DFT results

Crystal, Symmetry, System, Theory, Remark, Result
SnSTe, P3m1, "sheet, 1 layer", r2SCAN+D3(BJ), -, density of states within about 0.2 eV of the Fermi level 0.362 states/eV per atom
Cd6 S1 Se4 Te1, P3m1, "neutral Vac_Cd (site 6 of 6), 36-atom host supercell", r2SCAN meta-GGA, "doubtful: the moment doesn't fit the electron count, so bands are partly filled on this k-mesh", net spin moment of the cell 1.556 μB; largest spin moment on one atom 0.224 μB
Ba1 Ca2 F6, Immm, "(010) slab, thickness t = 8.7 Å", PBE+D3, -, ionization energy 7.05 eV
Mo1 N2 Zr1, P-6, "Pb_Zr (3-fold site), 16.7% Pb doping", DFT (PBEsol), -, density of states within about 0.4 eV of the Fermi level 0.364 states/eV per atom
FeCo, Cmmm, "(010) surface, 12.1 Å film", DFT (PBE), -, work function 4.84 eV
As2 Ga1 In4 P3, R3m, -, PBE+D3, doubtful: it includes the strain energy of another functional's geometry, energy of formation -0.23 eV/atom
Ag8SO3, F-43m, -, r2SCAN+D3(BJ)-ATM, -, volume 19.6 Å³/atom
Ba3 Ge7 Pb2, C2/m, -, r2SCAN meta-GGA, -, mean distance from Pb to its 12 nearest neighbours 3.412 Å; mean distance from Ge to its 12 nearest neighbours 3.371 Å
Hg1 S1 Se1 Zn1, P3m1, -, DFT (PBE), -, shear modulus (Hill average) 18.84 GPa; Young's modulus (Hill average) 50.28 GPa; elastic constant C11 70.21 GPa; elastic constant C12 37.85 GPa; elastic constant C13 35.11 GPa; elastic constant C33 104.5 GPa
Cd1 Mn2 Si1, P4/mmm, "(110) slab, thickness t = 3.9 Å", RPBE, -, net moment 1.63 μB/atom
Co1 In2 Ni1, P4/mmm, "Al_Ni, 12.5% Al doping", DFT-LDA, doubtful, net spin moment of the cell 3.719 μB
B1 Co1 Ni1, Ima2, -, DFT (PBEsol), -, net moment 0.12 μB/atom
TaSeS, P3m1, -, SevenNet-l3i5 (machine-learned potential), doubtful: it includes the strain energy of another functional's geometry, energy of mixing from TaSe2 and TaS2 in the P-3m1 structure 0.999 meV/atom
Al3 Ga1 In2 N6, P3m1, "Ge_N (site 6 of 6), substituted fraction x = 1/18", r2SCAN meta-GGA, -, lattice constant a 3.300 Å; lattice constant c 16.27 Å; mean distance from the doped site to its 4 nearest neighbours 2.417 Å; change in volume per atom 4.604 %
Ge1 Si1 W1, I4mm, "Sn_Ge, substituted fraction x = 1/9", RPBE, -, density of states within about 0.4 eV of the Fermi level 0.191 states/eV per atom
PdNi, P-6m2, -, MACE-MPA-0 (machine-learned potential), -, bulk modulus 168 GPa